| compound | theory | remark | result |
|---|---|---|---|
| hexagonal Hf (101̄1) on cubic SrZrO₃ (110) | r²SCAN+rVV10 | this method failed a lab check: work of separation | W_sep 2.24 J/m^2 |
| cubic CdTe (110) on tetragonal BaSrTi₂O₆ (100) [perovskite (110)] | r²SCAN+rVV10 | - | W_sep 0.57 J/m^2; shortest nearest-neighbour distance across the interface 2.22 Å; interfacial dipole energy 0.72 eV |
| R-3c InBO3(10-11) on Pbca HfO2(010) | r²SCAN+rVV10 | - | W_sep 2.04 J/m^2; shortest nearest-neighbour distance across the interface 2.07 Å; interfacial dipole energy -0.63 eV |
| trigonal Ge₂As₂Te₅ (0001) on cubic SrS (100) | r²SCAN+rVV10 | - | W_sep 0.33 J/m^2; shortest nearest-neighbour distance across the interface 3.44 Å; interfacial dipole energy 0.42 eV |
| CsCl-type ThTe (110) on cubic Pr₂O₃ (110) | r²SCAN+rVV10 | this method failed a lab check: work of separation | W_sep 1.99 J/m^2 |
| C-type Gd₂O₃ (110) on cubic PbS (100) | r²SCAN+rVV10 | - | W_sep 0.80 J/m^2; shortest nearest-neighbour distance across the interface 2.31 Å; interfacial dipole energy -1.33 eV |
| fcc Cu (111) on tetragonal CoGa₃ (111) | r²SCAN+rVV10 | - | W_sep 2.45 J/m^2; shortest nearest-neighbour distance across the interface 2.33 Å; Φ(Cu) − Φ(CoGa₃) 0.28 eV |
| enargite-type Cu₃PSe₄ (010) on hexagonal SrAgP (0001) | r²SCAN+rVV10 | - | W_sep 0.91 J/m^2; shortest nearest-neighbour distance across the interface 3.08 Å; interfacial dipole energy 2.90 eV |
| Tl(0001) on MgO(110) (rock salt structure) | r²SCAN+rVV10 | this method failed a lab check: a work of adhesion's change between two substrates | W_sep 0.90 J/m^2; min(W_sep, 2γ_metal) 0.90 J/m^2; contact angle 22 ° |
| P42/mnm MoO2(100) on Pnma NdScO3(001) | r²SCAN+rVV10 | this method failed a lab check: work of separation | W_sep 1.28 J/m^2 |
| interface between TiAl (101) and Pd-terminated PdCoO₂ (0001) | r²SCAN+rVV10 | this method failed its lab check | W_sep 5.68 J/m^2; min(W_sep, 2γ_metal) 4.09 J/m^2; contact angle 0 ° |
| cubic Si (110) on orthorhombic CaTiO₃ (001) | r²SCAN+rVV10 | - | W_sep 1.89 J/m^2; shortest nearest-neighbour distance across the interface 1.68 Å; interfacial dipole energy 0.93 eV |
| interface between Sn (100) and TaC (001) | r²SCAN+rVV10 | - | W_sep 1.19 J/m^2; min(W_sep, 2γ_metal) 1.19 J/m^2; contact angle 0 °; interface spacing 2.74 Å |
| I4/m Ba2CaWO6(110) on Pbcn Rh2S3(100) | r²SCAN+rVV10 | - | W_sep 1.36 J/m^2; shortest nearest-neighbour distance across the interface 2.13 Å; interfacial dipole energy -2.44 eV |
| P63mc InN(10-10) on Fddd Ag2SeO4(001) | r²SCAN+rVV10 | - | W_sep 1.27 J/m^2; shortest nearest-neighbour distance across the interface 2.14 Å; interfacial dipole energy -1.48 eV |
| tetragonal AgGaS₂ (101) on orthorhombic LaYO₃ (100) | r²SCAN+rVV10 | - | W_sep 1.26 J/m^2; shortest nearest-neighbour distance across the interface 1.84 Å; interfacial dipole energy 1.83 eV |